{"compound": "amorphous phase of InGaZnO₄ (3 K/ps quench)", "system": "O atom (bonded to 1 In, 1 Ga and 2 Zn; 2.85 Å from the defect) at an O vacancy (charge +2; the missing O was bonded to 3 Ga; nearest metals Ga at 1.7 Å, Ga at 2.1 Å, Ga at 2.7 Å, Ga at 2.7 Å and In at 3.3 Å)", "method": "r²SCAN", "remark": "not checked against measurements; a learned potential made the glass; includes a lasting rearrangement of the glass; without the cell's charged background, about 0.2 eV higher per unit of positive charge; with the core hole its sign may differ", "initial-state O 1s core-level shift (CLS) from the mean O binding energy in the defect-free film [eV]": 0.10, "initial-state ΔBE(O 1s) vs. the same atom without the defect [eV]": -0.07}